{"formula": "(110) IrCoPtAl surface", "sg": "P4mm", "case": "film thickness 5.9 Å", "xc": "PET-OMat-S (machine-learned potential)", "surface energy [J/m²]": 2.01}
{"formula": "(100) Si3C2Ge surface", "sg": "Pmn21", "case": "film thickness 6.2 Å", "xc": "PET-MAD-S 1.6 (machine-learned potential)", "surface energy [J/m²]": 1.59}
{"formula": "(010) La3Pt2NiZnSn2 surface", "sg": "Amm2", "case": "film thickness 19.4 Å", "xc": "HSE", "remark": "doubtful: it includes the strain energy of another functional's geometry", "surface energy [J/m²]": 1.04}
{"formula": "Y3Au2Zn", "sg": "P4/mmm", "case": "(110) surface, 10.1 Å film", "xc": "PET-OMAD-S (machine-learned potential)", "surface energy [J/m²]": 0.98}
{"formula": "(100) SrSnS2 surface", "sg": "Pmn21", "case": "film thickness 10.4 Å", "xc": "HSE12", "remark": "doubtful: it includes the strain energy of another functional's geometry", "surface energy [J/m²]": 0.57}
{"formula": "(110) LaBiO2Se surface", "sg": "P21/m", "case": "film thickness 10.3 Å", "xc": "r²SCAN", "surface energy [J/m²]": 0.58}
{"formula": "(010) Ti6RuCu5 surface", "sg": "Cmm2", "case": "film thickness 13.1 Å", "xc": "PET-MAD-S 1.6 (machine-learned potential)", "surface energy [J/m²]": 1.89}
{"formula": "Sc4IrCu2Zn", "sg": "R-3m", "case": "(10-10) surface, 5.3 Å film", "xc": "rev-vdW-DF2", "remark": "doubtful: it includes the strain energy of another functional's geometry", "surface energy [J/m²]": 1.68}
{"formula": "(101) Tl2PtCl4Br2 surface", "sg": "I4/mmm", "case": "film thickness 5.7 Å", "xc": "r2SCAN+SOC", "remark": "doubtful: it includes the strain energy of another functional's geometry", "surface energy [J/m²]": 0.07}
{"formula": "(110) Cs2NbBr2I4 surface", "sg": "C2/m", "case": "film thickness 20.4 Å", "xc": "GGA-PBEsol", "surface energy [J/m²]": 0.10}
{"formula": "(001) BaCuBSe3 surface", "sg": "C2/m", "case": "film thickness 14.1 Å", "xc": "HSE", "surface energy [J/m²]": 0.11}
{"formula": "(010) α-LiN3 surface", "case": "film thickness 6.6 Å", "xc": "HISS", "remark": "doubtful: it includes the strain energy of another functional's geometry", "surface energy [J/m²]": 0.15}
{"formula": "orthorhombic PtSi", "sg": "Pnma", "case": "(001) surface, 11.8 Å film", "xc": "r²SCAN", "surface energy [J/m²]": 1.60}
{"formula": "(001) MnFeB3 surface", "sg": "Cmcm", "case": "film thickness 8.8 Å", "xc": "MACE-MPA-0 (machine-learned potential)", "surface energy [J/m²]": 2.48}
{"formula": "(010) Ca2AlSi surface", "sg": "Amm2", "case": "film thickness 11.1 Å", "xc": "PET-OMat-S (machine-learned potential)", "surface energy [J/m²]": 0.76}
{"formula": "(010) CdHg4S5 surface", "sg": "Cm", "case": "film thickness 6.2 Å", "xc": "GGA-PBEsol", "surface energy [J/m²]": 0.31}